CsCO₂F (#11) by hybrid DFT (HSE06) => computed band-gap energy 6.8 eV
CaGeTe₂ (#166) by HSE06 with spin-orbit coupling => computed band-gap energy 1.9 eV